Simulation summary

Q: What does r2SCAN meta-GGA give for Ga4ScYN6 (space group Cm) (biaxially strained by +0.8% in the (100) plane)?
A: The lattice constant a is 5.775 Å, the lattice constant b is 10.20 Å, the lattice constant c is 5.264 Å, the density is 5.324 g/cm³, the mean distance to the nearest neighbour is 1.992 Å and the shortest distance from Sc to its first shell of neighbours is 2.126 Å.